Relaxed structures from a DFT study of the reaction NH2* + H2O2 → OOH* + NH3 (surface group's replacement) on amorphous Si3N4 with 4.3 NH2 and 4.3 NH per nm²

They can include metastable forms, forms that only their symmetry keeps from distorting, and reference structures, such as a clean host or a free molecule. Many lattices were held, and may come from another functional. Learned potentials proposed many of the starting structures, and made any amorphous part.

A slab (30 H, 46 N, 2 O and 31 Si atoms), relaxed in r2SCAN+rVV10 with the first 39 atoms held:
109
Lattice="10.7284 0 0 0.5929 10.8538 0 0 0 22.5" pbc="T T F"
H 2.188 4.547 6
H 5.754 2.33 6.18
H 10.494 4.261 6.169
H 3.997 7.335 6.398
H 6.981 8.052 6.418
H 3.483 2.948 6.589
H 6.258 10.457 6.727
H 5.228 4.859 6.786
Si 1.007 4.577 6.898
H 1.956 8.568 7.009
H 10.335 1.802 7.179
N 3.734 6.919 7.282
Si 5.192 1.868 7.478
N 3.711 2.662 7.536
N 8.811 6.255 7.483
H 2.967 10.382 7.474
N 5.474 0.144 7.553
H 8.732 0.884 7.606
H 11.187 8.916 7.608
N 0.959 6.191 7.706
Si 7.428 7.49 7.714
N 8.138 0.096 7.828
Si 4.791 5.75 7.882
Si 2.231 7.385 7.867
N 10.335 8.554 8.019
N 1.193 3.546 8.275
Si 10.277 6.88 8.401
N 3.258 10.443 8.433
Si 10.619 2.415 8.501
N 6.178 6.616 8.522
Si 6.697 0.455 8.707
N 6.376 2.136 8.839
Si 2.889 3.427 8.774
Si 9.291 9.658 8.783
Si 8.696 4.95 8.914
N 7.897 8.588 8.904
N 9.094 3.269 8.985
N 3.942 4.813 9.137
N 2.371 7.853 9.543
Si 2.261 0.797 9.622
N 0.536 1.139 9.57
Si 3.483 9.266 9.626
Si 7.493 3.033 9.842
N 9.807 5.962 9.785
N 7.275 4.745 9.892
N 3.086 2.266 10.002
N 4.982 8.65 9.981
Si 6.641 8.922 10.035
Si 6.416 6.202 10.211
N 7.1 10.533 10.34
N 9.637 10.502 10.326
Si 3.927 5.085 10.822
N 3.407 10.554 10.814
Si 10.514 0.26 10.903
Si 1.96 7.081 11.102
N 7.012 7.594 11.104
N 4.982 6.308 11.187
N 2.293 5.352 11.277
Si 10.021 5.757 11.447
N 7.78 2.471 11.462
Si 8.407 10.322 11.524
Si 3.679 2.47 11.627
Si 4.728 7.958 11.592
N 0.95 9.671 11.622
N 4.617 3.837 11.699
N 10.509 4.109 11.813
N 11.11 7.047 11.78
N 4.735 1.269 12.228
N 3.043 7.987 12.153
N 10.469 1.357 12.273
Si 9.397 2.761 12.288
Si 1.436 4.205 12.264
Si 4.372 10.712 12.262
Si 10.616 8.57 12.447
N 8.932 8.841 12.403
N 8.735 6.025 12.523
Si 6.436 1.791 12.569
N 2.213 2.695 12.557
Si 7.871 7.484 12.577
N 5.258 9.289 12.582
H 4.749 4.276 12.665
Si 2.136 9.37 12.846
N 7.366 0.388 12.887
Si 1.258 1.396 13.219
H 8.536 5.278 13.186
N 2.93 10.84 13.319
H 5.72 9.085 13.465
H 3.702 6.725 13.683
H 7.914 10.725 13.754
N 6.247 2.779 13.949
N 8.993 3.248 13.892
N 0.859 8.809 13.886
H 6.689 3.689 13.964
N 1.478 4.908 13.967
N 6.884 7.481 13.985
O 4.871 5.199 14.105
H 0.79 5.651 14.089
H 6.237 6.673 14.082
H 2.478 5.35 14.2
H 5.3 2.93 14.276
H 8.291 2.718 14.399
O 3.731 6.092 14.428
H 9.814 3.344 14.479
H 1.27 4.151 14.627
H 0.96 8.185 14.674
N 0.8 1.887 14.824
H 7.364 7.617 14.867
H 10.693 1.419 15.162
H 1.539 1.703 15.496

A slab (30 H, 46 N, 2 O and 31 Si atoms), relaxed in r2SCAN+rVV10 with the first 39 atoms held:
109
Lattice="10.7284 0 0 0.5929 10.8538 0 0 0 22.5" pbc="T T F"
H 2.188 4.547 6
H 5.754 2.33 6.18
H 10.494 4.261 6.169
H 3.997 7.335 6.398
H 6.981 8.052 6.418
H 3.483 2.948 6.589
H 6.258 10.457 6.727
H 5.228 4.859 6.786
Si 1.007 4.577 6.898
H 1.956 8.568 7.009
H 10.335 1.802 7.179
N 3.734 6.919 7.282
Si 5.192 1.868 7.478
N 3.711 2.662 7.536
N 8.811 6.255 7.483
H 2.967 10.382 7.474
N 5.474 0.144 7.553
H 8.732 0.884 7.606
H 11.187 8.916 7.608
N 0.959 6.191 7.706
Si 7.428 7.49 7.714
N 8.138 0.096 7.828
Si 4.791 5.75 7.882
Si 2.231 7.385 7.867
N 10.335 8.554 8.019
N 1.193 3.546 8.275
Si 10.277 6.88 8.401
N 3.258 10.443 8.433
Si 10.619 2.415 8.501
N 6.178 6.616 8.522
Si 6.697 0.455 8.707
N 6.376 2.136 8.839
Si 2.889 3.427 8.774
Si 9.291 9.658 8.783
Si 8.696 4.95 8.914
N 7.897 8.588 8.904
N 9.094 3.269 8.985
N 3.942 4.813 9.137
N 2.371 7.853 9.543
Si 2.255 0.79 9.619
N 0.533 1.129 9.558
Si 3.488 9.261 9.624
Si 7.497 3.029 9.842
N 9.814 5.95 9.785
N 7.278 4.743 9.896
N 3.069 2.254 9.993
N 4.982 8.624 9.989
Si 6.642 8.918 10.037
Si 6.42 6.195 10.214
N 7.101 10.53 10.342
N 9.642 10.513 10.318
Si 3.912 5.096 10.824
N 3.42 10.548 10.811
Si 10.524 0.261 10.896
Si 1.957 7.08 11.089
N 7.025 7.588 11.105
N 2.292 5.379 11.295
N 5.012 6.279 11.251
Si 10.085 5.704 11.441
N 7.8 2.467 11.458
Si 8.42 10.337 11.514
Si 3.652 2.448 11.612
N 4.663 3.775 11.551
Si 4.724 7.947 11.602
N 0.967 9.67 11.6
N 11.112 7.053 11.762
N 10.6 4.102 11.858
N 3.043 7.988 12.149
N 4.739 1.263 12.222
N 10.492 1.337 12.275
Si 9.473 2.782 12.27
Si 4.378 10.706 12.264
Si 10.637 8.571 12.42
N 8.959 8.856 12.377
Si 6.441 1.783 12.54
H 4.967 4.06 12.477
N 8.79 6.03 12.538
Si 7.929 7.496 12.538
N 2.233 2.686 12.593
Si 1.611 4.333 12.586
N 5.258 9.277 12.589
Si 2.142 9.374 12.833
N 7.371 0.389 12.892
H 8.447 5.249 13.091
Si 1.278 1.4 13.217
N 2.939 10.831 13.319
H 5.806 9.132 13.432
H 3.171 6.597 13.454
O 3.044 4.641 13.717
H 7.857 10.69 13.731
N 6.172 2.799 13.893
N 8.974 3.144 13.903
N 0.864 8.81 13.873
N 7.009 7.599 14.007
H 6.782 3.564 14.138
H 10.495 5.367 14.054
H 5.23 2.922 14.235
N 0.715 5.013 14.178
H 6.27 6.918 14.157
H 8.342 2.448 14.291
O 3.108 6.02 14.254
H 9.791 3.112 14.506
H 1.362 5.714 14.569
H 0.988 8.133 14.613
N 0.813 1.888 14.83
H 0.702 4.196 14.796
H 7.567 7.657 14.85
H 0.129 1.264 15.248
H 1.625 1.894 15.441

A slab (30 H, 46 N, 2 O and 31 Si atoms), relaxed in r2SCAN+rVV10 with the first 39 atoms held:
109
Lattice="10.7284 0 0 0.5929 10.8538 0 0 0 22.5" pbc="T T F"
H 2.188 4.547 6
H 5.754 2.33 6.18
H 10.494 4.261 6.169
H 3.997 7.335 6.398
H 6.981 8.052 6.418
H 3.483 2.948 6.589
H 6.258 10.457 6.727
H 5.228 4.859 6.786
Si 1.007 4.577 6.898
H 1.956 8.568 7.009
H 10.335 1.802 7.179
N 3.734 6.919 7.282
Si 5.192 1.868 7.478
N 3.711 2.662 7.536
N 8.811 6.255 7.483
H 2.967 10.382 7.474
N 5.474 0.144 7.553
H 8.732 0.884 7.606
H 11.187 8.916 7.608
N 0.959 6.191 7.706
Si 7.428 7.49 7.714
N 8.138 0.096 7.828
Si 4.791 5.75 7.882
Si 2.231 7.385 7.867
N 10.335 8.554 8.019
N 1.193 3.546 8.275
Si 10.277 6.88 8.401
N 3.258 10.443 8.433
Si 10.619 2.415 8.501
N 6.178 6.616 8.522
Si 6.697 0.455 8.707
N 6.376 2.136 8.839
Si 2.889 3.427 8.774
Si 9.291 9.658 8.783
Si 8.696 4.95 8.914
N 7.897 8.588 8.904
N 9.094 3.269 8.985
N 3.942 4.813 9.137
N 2.371 7.853 9.543
Si 2.26 0.792 9.618
N 0.541 1.141 9.558
Si 3.488 9.262 9.625
Si 7.497 3.029 9.844
N 9.808 5.945 9.786
N 7.271 4.74 9.889
N 3.084 2.254 9.987
N 4.976 8.619 9.998
Si 6.637 8.916 10.04
Si 6.424 6.198 10.218
N 7.095 10.531 10.341
N 9.638 10.531 10.312
Si 3.912 5.099 10.823
N 3.429 10.553 10.809
Si 10.515 0.288 10.894
Si 1.942 7.08 11.083
N 7.034 7.59 11.097
N 2.282 5.356 11.275
N 5.009 6.28 11.252
N 7.784 2.471 11.469
Si 10.036 5.768 11.459
Si 8.416 10.356 11.509
Si 3.649 2.431 11.614
N 4.602 3.793 11.609
Si 4.694 7.939 11.613
N 0.97 9.704 11.598
N 11.083 7.102 11.699
N 10.532 4.155 11.913
N 4.742 1.263 12.233
N 3.018 7.972 12.161
N 10.465 1.373 12.258
Si 9.427 2.782 12.324
Si 4.38 10.699 12.264
Si 1.48 4.215 12.357
Si 10.627 8.604 12.404
N 8.948 8.883 12.368
N 2.195 2.647 12.539
H 5.065 4.012 12.487
N 8.712 6.036 12.507
Si 7.915 7.525 12.543
Si 6.443 1.786 12.551
N 5.257 9.266 12.585
Si 2.132 9.375 12.838
N 7.38 0.402 12.902
Si 1.252 1.361 13.247
H 8.621 5.377 13.271
N 2.956 10.818 13.321
H 5.764 9.103 13.451
H 2.209 6.569 13.711
H 7.848 10.676 13.721
N 6.159 2.877 13.836
N 8.993 3.165 13.943
O 1.85 4.693 13.933
N 0.841 8.829 13.86
N 7.041 7.661 14.039
H 6.891 3.464 14.207
O 1.513 6.094 14.209
H 6.424 6.893 14.28
H 5.34 2.782 14.417
H 8.529 2.439 14.474
H 9.636 3.677 14.557
H 0.904 8.157 14.612
H 7.636 7.852 14.836
N 0.806 1.605 14.881
H 10.553 1.723 15.084
H 1.23 0.95 15.522
H 0.684 3.736 15.934
H 0.369 5.323 15.942
N 10.688 4.418 16.154
H 10.518 4.381 17.152

A slab (30 H, 46 N, 2 O and 31 Si atoms), relaxed in r2SCAN+rVV10 with the first 39 atoms held:
109
Lattice="10.7284 0 0 0.5929 10.8538 0 0 0 22.5" pbc="T T F"
H 2.188 4.547 6
H 5.754 2.33 6.18
H 10.494 4.261 6.169
H 3.997 7.335 6.398
H 6.981 8.052 6.418
H 3.483 2.948 6.589
H 6.258 10.457 6.727
H 5.228 4.859 6.786
Si 1.007 4.577 6.898
H 1.956 8.568 7.009
H 10.335 1.802 7.179
N 3.734 6.919 7.282
Si 5.192 1.868 7.478
N 3.711 2.662 7.536
N 8.811 6.255 7.483
H 2.967 10.382 7.474
N 5.474 0.144 7.553
H 8.732 0.884 7.606
H 11.187 8.916 7.608
N 0.959 6.191 7.706
Si 7.428 7.49 7.714
N 8.138 0.096 7.828
Si 4.791 5.75 7.882
Si 2.231 7.385 7.867
N 10.335 8.554 8.019
N 1.193 3.546 8.275
Si 10.277 6.88 8.401
N 3.258 10.443 8.433
Si 10.619 2.415 8.501
N 6.178 6.616 8.522
Si 6.697 0.455 8.707
N 6.376 2.136 8.839
Si 2.889 3.427 8.774
Si 9.291 9.658 8.783
Si 8.696 4.95 8.914
N 7.897 8.588 8.904
N 9.094 3.269 8.985
N 3.942 4.813 9.137
N 2.371 7.853 9.543
Si 2.259 0.791 9.618
N 0.54 1.142 9.559
Si 3.488 9.262 9.625
Si 7.497 3.029 9.844
N 9.809 5.944 9.786
N 7.271 4.74 9.888
N 3.084 2.254 9.987
N 4.976 8.62 10
Si 6.638 8.916 10.04
Si 6.424 6.198 10.217
N 7.094 10.531 10.341
N 9.637 10.531 10.312
Si 3.911 5.099 10.823
N 3.428 10.553 10.809
Si 10.513 0.288 10.895
Si 1.941 7.081 11.083
N 7.034 7.589 11.097
N 2.281 5.356 11.274
N 5.009 6.28 11.251
N 7.783 2.473 11.469
Si 10.036 5.767 11.458
Si 8.415 10.356 11.509
Si 3.649 2.431 11.614
N 4.602 3.793 11.609
Si 4.694 7.939 11.615
N 0.968 9.705 11.599
N 11.082 7.102 11.699
N 10.533 4.155 11.914
N 4.741 1.262 12.234
N 3.017 7.972 12.162
N 10.464 1.374 12.259
Si 9.426 2.784 12.326
Si 4.379 10.699 12.265
Si 1.481 4.215 12.357
Si 10.625 8.604 12.405
N 8.945 8.883 12.37
N 2.195 2.647 12.538
H 5.06 4.016 12.488
N 8.711 6.033 12.503
Si 7.915 7.523 12.544
Si 6.442 1.787 12.552
N 5.258 9.267 12.587
Si 2.13 9.375 12.838
N 7.381 0.405 12.902
Si 1.251 1.362 13.249
H 8.623 5.375 13.269
N 2.953 10.818 13.322
H 5.735 9.091 13.467
H 2.213 6.57 13.705
H 7.851 10.68 13.722
N 6.155 2.869 13.843
N 8.991 3.169 13.944
O 1.852 4.694 13.933
N 0.839 8.829 13.861
N 7.048 7.647 14.045
H 6.88 3.462 14.217
O 1.52 6.096 14.208
H 6.512 6.834 14.327
H 5.326 2.782 14.41
H 8.527 2.445 14.479
H 9.618 3.7 14.558
H 0.903 8.156 14.612
H 7.632 7.927 14.824
N 0.808 1.612 14.882
H 10.563 1.782 15.083
H 1.202 0.942 15.528
H 0.693 3.783 15.904
H 0.336 5.359 15.951
N 10.678 4.439 16.138
H 10.508 4.373 17.135

A slab (30 H, 46 N, 2 O and 31 Si atoms), relaxed in r2SCAN+rVV10 with the first 39 atoms held:
109
Lattice="10.7284 0 0 0.5929 10.8538 0 0 0 22.5" pbc="T T F"
H 2.188 4.547 6
H 5.754 2.33 6.18
H 10.494 4.261 6.169
H 3.997 7.335 6.398
H 6.981 8.052 6.418
H 3.483 2.948 6.589
H 6.258 10.457 6.727
H 5.228 4.859 6.786
Si 1.007 4.577 6.898
H 1.956 8.568 7.009
H 10.335 1.802 7.179
N 3.734 6.919 7.282
Si 5.192 1.868 7.478
N 3.711 2.662 7.536
N 8.811 6.255 7.483
H 2.967 10.382 7.474
N 5.474 0.144 7.553
H 8.732 0.884 7.606
H 11.187 8.916 7.608
N 0.959 6.191 7.706
Si 7.428 7.49 7.714
N 8.138 0.096 7.828
Si 4.791 5.75 7.882
Si 2.231 7.385 7.867
N 10.335 8.554 8.019
N 1.193 3.546 8.275
Si 10.277 6.88 8.401
N 3.258 10.443 8.433
Si 10.619 2.415 8.501
N 6.178 6.616 8.522
Si 6.697 0.455 8.707
N 6.376 2.136 8.839
Si 2.889 3.427 8.774
Si 9.291 9.658 8.783
Si 8.696 4.95 8.914
N 7.897 8.588 8.904
N 9.094 3.269 8.985
N 3.942 4.813 9.137
N 2.371 7.853 9.543
Si 2.263 0.792 9.619
N 0.543 1.14 9.561
Si 3.488 9.259 9.629
Si 7.496 3.032 9.843
N 9.795 5.971 9.784
N 7.275 4.745 9.89
N 3.081 2.257 9.994
N 4.979 8.62 9.996
Si 6.636 8.919 10.039
Si 6.426 6.204 10.219
N 7.099 10.533 10.342
N 9.644 10.526 10.306
Si 3.933 5.081 10.827
N 3.426 10.555 10.813
Si 10.521 0.271 10.89
Si 1.978 7.048 11.097
N 7.02 7.601 11.118
N 5.013 6.277 11.248
N 2.308 5.325 11.286
Si 10.023 5.742 11.437
N 7.793 2.48 11.468
Si 8.421 10.326 11.504
Si 3.663 2.442 11.616
N 4.649 3.78 11.598
Si 4.717 7.938 11.62
N 0.969 9.683 11.598
N 10.509 4.113 11.796
N 0.394 7.03 11.754
N 3.037 7.981 12.139
N 4.742 1.263 12.241
N 10.484 1.353 12.269
Si 9.432 2.768 12.28
N 8.99 8.849 12.325
Si 4.383 10.7 12.269
Si 1.429 4.232 12.366
Si 10.65 8.558 12.375
H 5.121 3.985 12.478
N 8.715 6.021 12.504
Si 6.46 1.751 12.55
N 2.221 2.696 12.567
Si 7.933 7.524 12.556
N 5.236 9.267 12.607
Si 2.153 9.359 12.816
N 7.318 0.319 12.879
Si 1.279 1.385 13.228
H 8.559 5.327 13.227
N 2.934 10.821 13.318
H 5.867 9.156 13.394
H 7.743 0.061 13.772
N 6.232 2.872 13.827
N 9.084 3.194 13.931
N 0.858 8.787 13.864
N 1.296 4.814 14.005
H 0.88 5.735 14.091
N 7.137 7.724 14.066
H 7.061 3.334 14.185
H 9.847 3.738 14.326
H 2.164 4.806 14.53
H 6.637 6.961 14.501
H 1.008 8.038 14.531
H 8.87 2.429 14.568
H 5.584 2.608 14.556
H 7.636 8.272 14.757
H 10.333 9.828 14.792
N 0.861 1.646 14.899
H 0.724 2.622 15.143
O 9.492 10.261 15.09
H 10.125 0.847 15.527
H 1.592 1.27 15.495
O 9.344 0.45 16.009

A slab (30 H, 46 N, 2 O and 31 Si atoms), relaxed in r2SCAN+rVV10 with the first 39 atoms held:
109
Lattice="10.7284 0 0 0.5929 10.8538 0 0 0 22.5" pbc="T T F"
H 2.188 4.547 6
H 5.754 2.33 6.18
H 10.494 4.261 6.169
H 3.997 7.335 6.398
H 6.981 8.052 6.418
H 3.483 2.948 6.589
H 6.258 10.457 6.727
H 5.228 4.859 6.786
Si 1.007 4.577 6.898
H 1.956 8.568 7.009
H 10.335 1.802 7.179
N 3.734 6.919 7.282
Si 5.192 1.868 7.478
N 3.711 2.662 7.536
N 8.811 6.255 7.483
H 2.967 10.382 7.474
N 5.474 0.144 7.553
H 8.732 0.884 7.606
H 11.187 8.916 7.608
N 0.959 6.191 7.706
Si 7.428 7.49 7.714
N 8.138 0.096 7.828
Si 4.791 5.75 7.882
Si 2.231 7.385 7.867
N 10.335 8.554 8.019
N 1.193 3.546 8.275
Si 10.277 6.88 8.401
N 3.258 10.443 8.433
Si 10.619 2.415 8.501
N 6.178 6.616 8.522
Si 6.697 0.455 8.707
N 6.376 2.136 8.839
Si 2.889 3.427 8.774
Si 9.291 9.658 8.783
Si 8.696 4.95 8.914
N 7.897 8.588 8.904
N 9.094 3.269 8.985
N 3.942 4.813 9.137
N 2.371 7.853 9.543
Si 2.257 0.798 9.614
N 0.538 1.141 9.562
Si 3.478 9.264 9.639
Si 7.494 3.031 9.841
N 9.801 5.962 9.788
N 7.272 4.743 9.89
N 3.08 2.262 9.996
N 4.98 8.657 10.048
Si 6.644 8.911 10.038
Si 6.417 6.198 10.217
N 7.098 10.526 10.344
N 9.642 10.527 10.309
Si 3.918 5.09 10.822
N 3.404 10.563 10.811
Si 10.521 0.269 10.898
Si 1.959 7.067 11.103
N 7.032 7.585 11.095
N 5 6.287 11.232
N 2.291 5.343 11.265
N 7.782 2.465 11.459
Si 10.031 5.744 11.451
Si 8.422 10.335 11.504
Si 3.661 2.445 11.618
N 4.64 3.795 11.619
Si 4.691 7.934 11.638
N 0.954 9.678 11.605
N 10.522 4.107 11.818
N 11.106 7.051 11.761
N 3.02 7.991 12.148
N 4.739 1.249 12.217
N 10.481 1.356 12.272
Si 9.419 2.769 12.281
N 8.947 8.854 12.348
Si 4.367 10.698 12.255
Si 1.452 4.247 12.361
Si 10.623 8.575 12.418
H 4.938 4.112 12.541
N 8.73 6.02 12.527
Si 7.908 7.497 12.54
Si 6.444 1.77 12.554
N 2.228 2.696 12.578
N 5.247 9.25 12.677
Si 2.125 9.365 12.84
N 7.391 0.388 12.883
Si 1.269 1.4 13.228
H 8.561 5.272 13.198
N 2.939 10.823 13.32
H 5.088 9.049 13.663
H 7.912 10.704 13.735
N 6.215 2.76 13.924
N 8.989 3.24 13.893
N 1.585 4.988 13.937
N 0.838 8.818 13.873
H 1.201 5.925 14.002
H 6.765 3.595 14.064
N 7.039 7.455 14.053
H 5.284 2.894 14.291
H 3.319 5.114 14.258
H 8.394 2.596 14.405
H 9.832 3.375 14.445
O 4.302 5.038 14.428
H 5.389 6.604 14.463
H 6.845 8.358 14.469
H 0.941 8.174 14.645
H 1.237 4.416 14.701
H 7.539 6.906 14.746
N 0.788 1.865 14.824
O 4.584 6.36 14.975
H 10.756 1.308 15.199
H 1.555 1.829 15.488

A slab (30 H, 46 N, 2 O and 31 Si atoms), relaxed in r2SCAN+rVV10 with the first 39 atoms held:
109
Lattice="10.7284 0 0 0.5929 10.8538 0 0 0 22.5" pbc="T T F"
H 2.188 4.547 6
H 5.754 2.33 6.18
H 10.494 4.26 6.169
H 3.997 7.335 6.398
H 6.981 8.052 6.418
H 3.483 2.948 6.589
H 6.258 10.457 6.727
H 5.228 4.858 6.786
Si 1.007 4.578 6.898
H 1.956 8.568 7.009
H 10.335 1.802 7.178
N 3.734 6.919 7.282
Si 5.192 1.868 7.478
N 3.711 2.662 7.536
N 8.811 6.255 7.483
H 2.967 10.382 7.474
N 5.474 0.144 7.553
H 8.732 0.884 7.606
H 11.187 8.916 7.608
N 0.959 6.191 7.706
Si 7.428 7.49 7.714
N 8.138 0.096 7.828
Si 4.791 5.75 7.882
Si 2.231 7.385 7.867
N 10.335 8.554 8.019
N 1.193 3.546 8.276
Si 10.277 6.88 8.401
N 3.258 10.443 8.433
Si 10.619 2.415 8.501
N 6.178 6.616 8.522
Si 6.696 0.455 8.708
N 6.376 2.136 8.84
Si 2.89 3.427 8.774
Si 9.291 9.658 8.783
Si 8.696 4.95 8.914
N 7.897 8.588 8.904
N 9.094 3.269 8.985
N 3.942 4.813 9.137
N 2.371 7.853 9.543
Si 2.262 0.793 9.619
N 0.542 1.141 9.562
Si 3.484 9.262 9.625
Si 7.492 3.031 9.842
N 9.798 5.968 9.788
N 7.276 4.745 9.894
N 3.081 2.261 9.998
N 4.981 8.633 9.978
Si 6.636 8.928 10.031
Si 6.418 6.201 10.216
N 7.102 10.536 10.338
N 9.645 10.529 10.308
Si 3.921 5.086 10.82
N 3.421 10.552 10.81
Si 10.524 0.27 10.895
Si 1.971 7.067 11.101
N 6.984 7.612 11.128
N 4.999 6.283 11.224
N 2.299 5.342 11.28
N 7.779 2.462 11.461
Si 10.029 5.752 11.45
Si 8.426 10.337 11.504
Si 3.66 2.45 11.621
N 4.648 3.791 11.608
Si 4.748 7.949 11.597
N 0.97 9.677 11.593
N 10.514 4.111 11.812
N 0.392 7.046 11.764
N 4.734 1.264 12.236
N 3.052 7.984 12.151
N 10.475 1.358 12.268
Si 9.414 2.771 12.279
N 8.969 8.854 12.337
Si 4.372 10.707 12.267
Si 1.441 4.245 12.358
Si 10.641 8.574 12.41
H 4.96 4.109 12.524
N 8.729 6.044 12.52
Si 6.44 1.773 12.557
N 2.224 2.703 12.577
Si 7.906 7.523 12.562
N 5.242 9.282 12.6
Si 2.143 9.378 12.829
N 7.371 0.376 12.886
Si 1.262 1.405 13.225
H 8.548 5.314 13.205
N 2.932 10.843 13.312
H 5.865 9.17 13.397
H 3.721 7.032 13.739
H 7.892 10.687 13.736
N 6.211 2.778 13.919
N 8.983 3.24 13.889
N 0.862 8.817 13.862
N 1.536 4.946 13.964
N 7.04 7.701 14.037
H 6.756 3.612 14.077
H 1.087 5.851 14.063
H 6.19 7.17 14.231
H 5.282 2.87 14.303
H 3.227 5.077 14.275
O 4.219 5.258 14.299
H 8.395 2.596 14.408
H 9.817 3.407 14.444
O 4.207 6.696 14.531
H 0.964 8.18 14.639
H 1.193 4.315 14.685
N 0.776 1.861 14.824
H 7.612 7.735 14.871
H 10.701 1.344 15.164
H 1.523 1.747 15.502

A slab (27 H, 45 N, 2 O and 31 Si atoms), relaxed in r2SCAN+rVV10 with the first 39 atoms held:
105
Lattice="10.7284 0 0 0.5929 10.8538 0 0 0 22.5" pbc="T T F"
H 2.188 4.547 6
H 5.754 2.33 6.18
H 10.494 4.261 6.169
H 3.997 7.335 6.398
H 6.981 8.052 6.418
H 3.483 2.948 6.589
H 6.258 10.457 6.727
H 5.228 4.859 6.786
Si 1.007 4.577 6.898
H 1.956 8.568 7.009
H 10.335 1.802 7.179
N 3.734 6.919 7.282
Si 5.192 1.868 7.478
N 3.711 2.662 7.536
N 8.811 6.255 7.483
H 2.967 10.382 7.474
N 5.474 0.144 7.553
H 8.732 0.884 7.606
H 11.187 8.916 7.608
N 0.959 6.191 7.706
Si 7.428 7.49 7.714
N 8.138 0.096 7.828
Si 4.791 5.75 7.882
Si 2.231 7.385 7.867
N 10.335 8.554 8.019
N 1.193 3.546 8.275
Si 10.277 6.88 8.401
N 3.258 10.443 8.433
Si 10.619 2.415 8.501
N 6.178 6.616 8.522
Si 6.697 0.455 8.707
N 6.376 2.136 8.839
Si 2.889 3.427 8.774
Si 9.291 9.658 8.783
Si 8.696 4.95 8.914
N 7.897 8.588 8.904
N 9.094 3.269 8.985
N 3.942 4.813 9.137
N 2.371 7.853 9.543
Si 2.258 0.792 9.62
N 0.538 1.139 9.563
Si 3.488 9.261 9.625
Si 7.495 3.03 9.841
N 9.803 5.953 9.784
N 7.273 4.741 9.89
N 3.072 2.26 9.999
N 4.978 8.622 9.998
Si 6.638 8.917 10.04
Si 6.426 6.201 10.218
N 7.098 10.531 10.342
N 9.643 10.524 10.316
Si 3.926 5.094 10.821
N 3.424 10.551 10.809
Si 10.521 0.274 10.902
Si 1.952 7.072 11.088
N 7.032 7.593 11.102
N 2.298 5.345 11.264
N 5.012 6.283 11.252
N 7.782 2.461 11.462
Si 10.027 5.756 11.451
Si 8.421 10.342 11.511
Si 3.657 2.452 11.62
N 4.647 3.788 11.584
Si 4.7 7.944 11.614
N 0.964 9.689 11.612
N 11.095 7.074 11.715
N 10.512 4.121 11.845
N 4.733 1.267 12.243
N 3.025 7.97 12.163
N 10.483 1.363 12.273
Si 9.418 2.769 12.297
Si 1.442 4.251 12.341
Si 4.368 10.706 12.269
Si 10.634 8.577 12.414
N 8.955 8.869 12.373
Si 6.441 1.778 12.549
H 5.08 4.021 12.474
N 8.712 6.024 12.505
Si 7.917 7.514 12.547
N 2.231 2.724 12.585
N 5.249 9.275 12.593
Si 2.13 9.37 12.847
N 7.378 0.392 12.897
Si 1.272 1.422 13.241
H 8.617 5.347 13.257
N 2.93 10.838 13.312
H 5.753 9.107 13.459
H 2.75 6.304 13.683
H 7.864 10.681 13.728
N 6.183 2.868 13.837
O 1.306 5.053 13.816
N 8.993 3.212 13.922
N 0.856 8.782 13.872
N 7.039 7.64 14.04
H 6.912 3.468 14.194
O 2.668 5.472 14.195
H 6.465 6.844 14.295
H 8.56 2.449 14.435
H 5.361 2.796 14.415
H 9.856 3.419 14.424
H 0.967 8.047 14.56
N 0.791 1.895 14.819
H 7.622 7.876 14.835
H 0.218 1.228 15.323
H 1.545 2.208 15.418

A slab (27 H, 45 N, 2 O and 31 Si atoms), relaxed in r2SCAN+rVV10 with the first 39 atoms held:
105
Lattice="10.7284 0 0 0.5929 10.8538 0 0 0 22.5" pbc="T T F"
H 2.188 4.547 6
H 5.754 2.33 6.18
H 10.494 4.261 6.169
H 3.997 7.335 6.398
H 6.981 8.052 6.418
H 3.483 2.948 6.589
H 6.258 10.457 6.727
H 5.228 4.859 6.786
Si 1.007 4.577 6.898
H 1.956 8.568 7.009
H 10.335 1.802 7.179
N 3.734 6.919 7.282
Si 5.192 1.868 7.478
N 3.711 2.662 7.536
N 8.811 6.255 7.483
H 2.967 10.382 7.474
N 5.474 0.144 7.553
H 8.732 0.884 7.606
H 11.187 8.916 7.608
N 0.959 6.191 7.706
Si 7.428 7.49 7.714
N 8.138 0.096 7.828
Si 4.791 5.75 7.882
Si 2.231 7.385 7.867
N 10.335 8.554 8.019
N 1.193 3.546 8.275
Si 10.277 6.88 8.401
N 3.258 10.443 8.433
Si 10.619 2.415 8.501
N 6.178 6.616 8.522
Si 6.697 0.455 8.707
N 6.376 2.136 8.839
Si 2.889 3.427 8.774
Si 9.291 9.658 8.783
Si 8.696 4.95 8.914
N 7.897 8.588 8.904
N 9.094 3.269 8.985
N 3.942 4.813 9.137
N 2.371 7.853 9.543
Si 2.26 0.793 9.617
N 0.538 1.14 9.565
Si 3.485 9.261 9.63
Si 7.495 3.03 9.838
N 9.804 5.952 9.784
N 7.273 4.741 9.891
N 3.073 2.262 9.998
N 4.981 8.626 9.994
Si 6.639 8.92 10.039
Si 6.428 6.203 10.217
N 7.101 10.533 10.344
N 9.644 10.521 10.315
Si 3.927 5.097 10.823
N 3.426 10.56 10.807
Si 10.52 0.273 10.899
Si 1.96 7.076 11.101
N 7.037 7.595 11.1
N 5.017 6.284 11.249
N 2.302 5.349 11.277
N 7.783 2.459 11.458
Si 10.033 5.761 11.451
Si 8.424 10.341 11.512
Si 3.648 2.447 11.622
N 4.628 3.79 11.599
Si 4.701 7.946 11.61
N 0.964 9.702 11.631
N 11.097 7.079 11.713
N 10.515 4.128 11.857
N 3.037 7.997 12.132
N 4.733 1.268 12.243
N 10.471 1.366 12.271
Si 9.418 2.775 12.29
Si 1.45 4.255 12.345
Si 4.376 10.701 12.261
Si 10.641 8.578 12.425
N 8.961 8.871 12.379
Si 6.442 1.776 12.545
H 5.09 4.012 12.477
N 8.72 6.035 12.509
Si 7.917 7.521 12.546
N 2.205 2.697 12.575
N 5.262 9.276 12.585
N 7.382 0.394 12.9
Si 2.141 9.352 12.85
Si 1.265 1.377 13.218
H 8.59 5.35 13.245
N 2.945 10.825 13.318
H 5.774 9.117 13.449
H 7.853 10.674 13.723
N 6.179 2.874 13.828
O 1.602 5.093 13.797
N 8.995 3.206 13.912
N 0.875 8.752 13.878
N 7.032 7.65 14.036
H 6.921 3.455 14.189
H 6.371 6.909 14.244
H 5.375 2.775 14.428
H 9.749 3.697 14.39
H 8.607 2.478 14.499
H 1.019 7.964 14.499
H 7.624 7.785 14.848
N 0.844 1.739 14.869
H 1.064 3.581 14.94
O 0.758 4.524 14.854
H 10.615 1.52 15.116
H 1.454 1.25 15.516
